{"compound": "C2H4 adsorption on clean P4_2/mnm TiO2(110)", "system": "0.87 intact molecules per nm²", "method": "ωB97M-V//r2SCAN+rVV10", "remark": "depends on the slab's thickness", "adsorption energy (negative if bound) [eV]": -0.65}
{"compound": "a 3-atom W cluster on Ru(0001), with a full layer of H in fcc hollows", "system": "lowest form found, including any reaction with the surface", "method": "RPBE", "remark": "the same calculation in r2SCAN+rVV10 missed its lab check; it reacts with the surface, and a lower structure may well be missing", "energy gain per atom on clustering of isolated adatoms (positive if clustering is favorable) [eV]": 1.27}
{"compound": "Hf", "space_group": "P6_3/mmc", "system": "interstitial Mn diffusion", "method": "optB86b-vdW on r2SCAN geometries", "remark": "not checked against measurements", "dissolution energy of Mn at the rate-limiting saddle point (reference: bulk manganese) [eV]": 1.94}
{"compound": "In on one N site 2.4 Å below the N-terminated ε-TaN(10-11) surface", "method": "rev-vdW-DF2", "remark": "this method missed its lab check on pure metals; metastable, as a structure with a displaced host atom lies over 1 eV lower; reference state: metastable, as a structure with a displaced host atom lies over 1 eV lower", "segregation energy relative to the equivalent site 4.8 Å below the surface (negative if this site is favored) [eV]": -1.02}
{"compound": "substitutionally doped 2H-WSe2 (P63/mmc, Br on Se, site fraction 6.25%, N_Br = 2.0×10²¹ cm⁻³)", "system": "layered bulk, periodic dopants (q = 0), undoped r2SCAN+rVV10 cell, w/o SOC", "method": "HSE06 on r2SCAN+rVV10 geometries", "remark": "this method missed its lab check", "c-axis electron conductivity mass of the pristine host under equivalent rigid-band n-type doping [m0]": 0.566, "m*_opt ⊥ c (undoped host, rigid bands, same n) [m0]": 0.591}
{"compound": "m-HfO2", "system": "complex of Y at the Hf position and S at the O position, q = +3, 3-fold coordinated O site, host O–Hf bond lengths 2.04–2.14 Å", "method": "r²SCAN", "Bader atomic charge at a single O site (distance to defect centre: 1.7 Å) [e]": -1.23, "Bader atomic charge at a single O site (distance to defect centre: 2.2 Å) [e]": -1.38, "Bader atomic charge at a single O site (distance to defect centre: 2.4 Å) [e]": -1.33, "Bader atomic charge at a single Hf site (distance to defect centre: 2.6 Å) [e]": 2.56, "Bader atomic charge at a single Hf site (distance to defect centre: 2.9 Å) [e]": 2.58, "partial charge q from Bader analysis of one O atom 3.1 Å away from the defect center, the lower in signed value of 2 types there [e]": -1.36}
{"compound": "interstitial H near the interface of GeO2 on Ge(110)", "system": "7.7 Å into the Ge from interface 1, bonded to 2 Ge at charge +1, bonded to 1 Ge at charge -1", "method": "HSE", "remark": "one site in one model", "spin-only total magnetic moment of the supercell, charge state 0 [Bohr magnetons]": 1, "minimum bond length at the H atom (H–Ge bond), charge state 0 [angstrom]": 1.639, "IAO charge of the H atom, charge state 0 [e]": -0.07, "maximum on-site spin moment from Hirshfeld partitioning, on Ge, charge state 0 [Bohr magnetons]": 0.29}
{"compound": "gaseous MoCl2(NCMe)2", "system": "name: bis(acetonitrile)dichloromolybdenum", "method": "ωB97M-V//ωB97X-D3(BJ)", "remark": "not checked against measurements", "vertical electron detachment energy of the rearranged anion [eV]": 3.12}
{"compound": "Mg3CdTe4", "space_group": "P-43m", "system": "Na at the Cd position, alloy with ordered site occupancies", "method": "r2SCAN+rVV10 with HSE06 band edges + a polaron self-interaction correction", "remark": "spin-orbit coupling matters here, and is left out; not converged with the cell's size; the host's gap may be too narrow; this method missed its lab check", "acceptor ionization energy (−/0) [eV]": 0.67, "(−/0) defect level below the bottom of the conduction band [eV]": 2.08}
{"compound": "vdW heterobilayer (top layer MgCl2, bottom layer SnS2, 0° twist, AbC BcA stacking)", "system": "atomic planes listed from the bottom, A/B/C for anions, layers strained to share one in-plane unit cell", "method": "HSE06-D3(BJ) on r2SCAN+rVV10 geometries", "remark": "not checked against measurements", "electrostatic potential offset between vacuum plateaus (top minus bottom) [mV]": 63.6}
{"compound": "V_In near the Al2O3/In-terminated InP(001) interface", "system": "d = 6.5 Å from interface 1 on the InP side, upper InP (001) face with cation termination contacting Al2O3, 4×P coordination", "method": "HISS", "remark": "one site in one model; a metastable level in HSE06; the defect moves or rebonds away from this site; the same calculation in HSE06 missed its lab check", "0/-1 CTL relative to the InP VBM [eV]": 1.59, "-1/-2 CTL relative to the InP VBM [eV]": 0.85}
{"compound": "Al", "space_group": "Fm-3m", "system": "La diffusion via vacancies, occupying the Al lattice site, associated with a missing Al atom", "method": "optB86b-vdW on r2SCAN geometries", "remark": "not checked against measurements", "migration barrier in all three dimensions [eV]": 0.60, "peak energy of the highest impurity–vacancy exchange step, measured from the most strongly bound impurity–vacancy pair [eV]": -0.01, "solute–vacancy binding energy (positive = attractive) [eV]": 0.62}
{"compound": "surface reaction HCOOH* → HCOO* + H* on the (110) face of molybdenum with 1.1 preadsorbed C6H5CH3 per nm²", "system": "lateral cell area: 1.75 nm²", "method": "rev-vdW-DF2", "remark": "this method missed its lab check on clean surfaces' barriers", "barrier height from the adsorbed reactant to the transition state [eV]": 0.54, "reverse activation barrier from the separately adsorbed products [eV]": 1.75}
{"compound": "reactant complex of the gas-phase protolysis Cu(hfac)(vtms) + N2H4 → Cu(NH2NH)(vtms) + Hhfac", "system": "singlet; Hhfac: hexafluoroacetylacetone (enol), hfac: hexafluoroacetylacetonate, vtms: vinyltrimethylsilane, SiC5H12", "method": "ωB97M-V//ωB97X-D3(BJ)", "remark": "not checked against measurements", "enthalpy at 298 K with respect to the infinitely separated reactants [kJ/mol]": -59.2}
{"compound": "C on Si's site with added H near the interface of pseudomorphic Si0.75Ge0.25 on Si(001)", "system": "3.4 Å on the silicon side of interface no. 1", "method": "r²SCAN", "remark": "one site in one model; not checked against measurements", "energy change upon passivation, with atoms supplied by or released as H2 molecules and the Fermi energy at the center of the Si0.75Ge0.25 bandgap (negative when exothermic) [eV]": 0.57}
{"compound": "In-Ga-Zn oxide (amorphous, 10:1:1 metal atomic ratio)", "system": "O atom (neighbours Ga at 1.84 Å (which has 4 O), In at 2.02 Å (6 O), In at 2.10 Å (6 O); 2.98 Å from the defect) at an O vacancy (charge 0; the missing O was bonded to 2 Ga and 1 Zn; nearest metals Ga at 1.5 Å, Ga at 1.7 Å, Zn at 2.1 Å, Ga at 3.2 Å and In at 3.5 Å), smeared by 1 eV, energy axis anchored to the peak position measured for ZnO", "method": "r2SCAN with a full core hole", "remark": "such values missed their lab check; a learned potential made the glass; it may ionize in a larger cell", "O K-edge absorption threshold (taken at a cross-section of 0.25 Mb) [eV]": 532.07, "O K-edge XAS intensity-weighted average energy (IWAE, 528–548 eV) [eV]": 538.84, "position of the 1st of 2 absorption peaks at the O K edge [eV]": 533.5, "hν at the 2nd of 2 O K-edge absorption maxima [eV]": 538.1}
{"compound": "SiH3Cl on Ru/Si-terminated RuSi(110) (CsCl type) with 13.4 O/nm² precoverage", "system": "lateral cell area: 0.97 nm²", "method": "rev-vdW-DF2", "remark": "the surface itself rearranges; the layer rearranges into a lower form than its reference; it may split as it lands; the layer has a lower arrangement that the search missed; may include a further rebuilding of the surface", "d_max(Si-H) within the adsorbate [angstrom]": 1.49, "d_Si–Cl of the adsorbed species [angstrom]": 2.08}
{"compound": "MgO(111) (hydroxylated, bridging OH: 13.1 nm⁻²)", "system": "Cl atom (bonded to Si; accepting 2 H bonds from O; Cl-Si 2.25 Å) of intact adsorbed SiH2Cl2, surface coverage 1.09 nm⁻²", "method": "r2SCAN ΔSCF on r2SCAN+rVV10 geometries", "remark": "not checked against measurements; at best metastable, as a reacted form is lower; a bond of the surface opens", "Cl 2p3/2 core-electron binding energy shift (ΔCEBE) relative to Cl bound to Si in an isolated SiH2Cl2 molecule [eV]": -4.89, "initial-state contribution to the Cl 2p3/2 core-level shift relative to Cl bonded to Si in gas-phase SiH2Cl2 [eV]": -3.66, "final-state contribution to the Cl 2p3/2 core-level shift relative to Cl bonded to Si in gas-phase SiH2Cl2 [eV]": -1.23}
{"compound": "MoN", "space_group": "Pnma", "system": "C interstitial, energetically preferred kick-out site, C on the N site with the N atom pushed off-lattice, C coordinated by 6 Mo", "method": "r²SCAN", "C Bader charge [e]": -1.37, "V_Bader(C) [Å³]": 9.2}
{"compound": "a free-standing (211) film of 5 cation layers cut from antipolar orthorhombic (Pbca) Hf0.5Zr0.5O2", "system": "indexed on a 10.0 × 5.2 × 5.1 Å cell, Hf and Zr in alternate planes, at +1.5% biaxial strain, bare", "method": "one-shot HSE06 on r2SCAN+rVV10 orbitals and geometries", "remark": "this method missed its lab check; it may have no barrier to the lower form; only metastable; the k-mesh can miss a band edge", "ionization energy from the bulk VBM at the surface with the higher vacuum level [eV]": 8.12, "ionisation energy I from bulk Ev at the face with lower E_vac [eV]": 8.07}
{"compound": "formation of cyclo[C(CH2)CHCHCHCH]* and O* from cyclo[C(CH2O)CHCHCHCH]* on the Pt(111) facet", "method": "rev-vdW-DF2", "remark": "this method missed its lab check", "barrier height from the adsorbed reactant to the transition state [eV]": 0.89}
{"compound": "1.4×10²¹ cm⁻³ Sn-doped InAlP2 (P-4m2 host, Al-site dopant fraction 12.5%)", "system": "ordered alloy, periodically repeated neutral dopants, lattice constants fixed at the undoped r2SCAN values, no SOC", "method": "HSE06 on r2SCAN geometries", "remark": "not checked against measurements; other states lie between the host-like edges; its carriers are neither clearly free nor bound", "calculated Δ(EC − EV) on doping for the host-like band edges [eV]": -0.023, "calculated HOMO–LUMO gap of the doped supercell over the sampled k-points [eV]": 0.123}
{"compound": "amorphous In-Ga-Zn oxide (In:Ga:Zn = 5:1:3)", "system": "Zn atom (bonded to 5 O; 2.38 Å from the defect) at interstitial H (charge +1; as a hydroxyl; nearest metals Zn at 2.4 Å, Ga at 2.4 Å, In at 2.4 Å, In at 2.5 Å and Zn at 2.6 Å)", "method": "r²SCAN", "remark": "such values missed their lab check; a learned potential made the glass; the sign means little, as η is near 1", "C_Q (e²qQ/h) of ⁶⁷Zn [MHz]": -20.8, "ηQ": 0.99}
{"compound": "interfacial As-vacancy–F complex in the coherently strained In0.5Ga0.5As/InP(001) heterostructure", "system": "in the In0.5Ga0.5As, 0.8 Å away from interface 1", "method": "r²SCAN", "remark": "one site in one model; its depth differs with its charge; not checked against measurements", "energy released on binding a free F atom, with the defect in charge state 0 both before and after [eV]": 5.40, "fluorine binding energy referenced to the free atom (Fermi energy at the In0.5Ga0.5As valence-band maximum, positive if favourable) [eV]": 4.95, "F binding energy Eb (free-atom reference, positive if bound, EF at In0.5Ga0.5As midgap) [eV]": 5.05, "energy released on binding a free F atom with the Fermi level at the bottom of the In0.5Ga0.5As conduction band [eV]": 5.14}
{"compound": "wurtzite GaN", "space_group": "P63mc", "system": "F on N's site next to Mn on Ga's site, in its lowest form at each charge", "method": "DD-r2SCAN", "remark": "not checked against measurements", "defect relaxation volume in charge state -1 at EF = E_VBM [Å³]": 8.2, "relaxation volume at charge -1, Fermi level at the bottom of the conduction band [Å³]": 2.2, "formation energy shift per percent of tensile biaxial (001) strain, q = -1, at EF = EV [meV/%]": -39, "strain derivative of the defect formation energy for uniaxial stress along [100] (tensile strain positive), charge state -1, EF at the VBM, minimum over defect orientations [meV/%]": -31, "max. dE_f/dε over orientations (uniaxial stress ∥ [100], tensile ε > 0, q = -1, EF = E_VBM) [meV/%]": 19}
{"compound": "In-Ga-Zn oxide (amorphous, 2:3:1 metal atomic ratio)", "system": "O atom (bonded to 1 In and 2 Ga; to 2 In and 2 Ga without the defect; 2.77 Å from the defect) at interstitial H (charge -1; as a hydroxyl; nearest metals Ga at 2.3 Å, Ga at 2.3 Å, Ga at 2.7 Å, In at 2.8 Å and In at 2.9 Å)", "method": "r²SCAN", "remark": "such values missed their lab check; a learned potential made the glass; metals trap two of the electrons, and in HSE06 such forms are almost never as stable as charge +1", "NQCC C_Q for ¹⁷O [MHz]": 4.44, "ηQ": 0.33}
{"compound": "zinc blende InP", "system": "complex of the H interstitial and Cd at the In position, ground-state configuration in each charge state", "method": "HSE", "lowest principal value of the force dipole tensor at defect charge q = 0 (positive when it dilates the crystal) [eV]": 4.5, "P2 (q = 0), elastic dipole tensor eigenvalue with P1 ≤ P2 ≤ P3 (positive for expansion) [eV]": 4.5, "maximum eigenvalue of the elastic dipole tensor Pij for q = 0 (positive = expansive) [eV]": 6.0}
{"compound": "amorphous Ga-Zn oxide (Ga:Zn = 1:2)", "system": "O atom (neighbours Zn at 1.86 Å (which has 4 O), Zn at 1.88 Å (4 O), Zn at 1.91 Å (4 O)), defect-free, quenched sample 6, 1 eV broadening, energy scale calibrated to ZnO's measured peak", "method": "r2SCAN with a full core hole", "remark": "such values missed their lab check; a learned potential made the glass", "O K-edge absorption threshold (taken at a cross-section of 0.25 Mb) [eV]": 531.65, "O K-edge XAS intensity-weighted average energy (IWAE, 528–548 eV) [eV]": 538.63, "position of the 1st of 2 absorption peaks at the O K edge [eV]": 535.6, "hν at the 2nd of 2 O K-edge absorption maxima [eV]": 538.2}
{"compound": "missing Si atom near the interface of SiO2 with Si(001) (model 3)", "system": "Δz = 7.6 Å into Si from interface 1, site with coordination 4 (all Si)", "method": "HSE", "remark": "one site in one model", "spin-only total magnetic moment of the supercell, charge state +1 [Bohr magnetons]": 1, "shortest Si···Si separation across the vacancy, charge state +1 [angstrom]": 2.91, "maximum on-site spin moment from Hirshfeld partitioning, on Si, charge state +1 [Bohr magnetons]": 0.45}
{"compound": "bixbyite Y2O3", "system": "interstitial Ni diffusion, path: the lowest for long-range travel, charge +2", "method": "r²SCAN", "remark": "the supercell may bias an open shell's anisotropy; not checked against measurements", "strain derivative of the migration barrier for biaxial strain in the (001) plane (tensile positive), minimum over orientations [meV/%]": -53, "dE_m/dε for in-plane biaxial strain, (001) plane (ε > 0 in tension, max. over orientations) [meV/%]": -12, "lowest (signed) strain coefficient of the migration energy among orientations, under uniaxial tension along [110] [meV/%]": -63, "max. dE_m/dε over orientations (uniaxial stress ∥ [110], tensile ε > 0) [meV/%]": 47}
{"compound": "Al(CH3)2ClI* → Al(CH3)2I* + Cl* step on the (101) face of Al/Cu-terminated θ-CuAl2", "method": "rev-vdW-DF2", "TS Al···Cl distance (bond cleavage) [angstrom]": 2.41, "TS imaginary mode frequency with a frozen slab (absolute value) [cm^-1]": 64, "net charge on the adsorbate at the saddle point (Bader partitioning) [e]": -0.81, "ZPE difference between transition state and initial state [eV]": 0.00}
{"compound": "Ni-site Co at the commensurate NiAl(110)/TaN(0001) heterointerface, with TaN in the WC structure type and Ta-terminated", "system": "one solute per 1.51 nm² of interface, lattice-matched at 13:20 surface cells with a 16.1° twist, mismatch strain of 1.5% and -0.6% taken up by TaN", "method": "r²SCAN", "remark": "this method missed its lab check; an idealized interface, with no sites tried inside the TaN; the host has moments that may be an artifact; its electronic state is unsure; the conductor would break within itself first", "Rice-Wang change in cleavage work per impurity atom (negative when embrittling), impurity left on the NiAl side of the cleaved interface [eV]": 0.15, "change in work of separation per unit area, solute on the NiAl fracture surface [J m-2]": 0.02}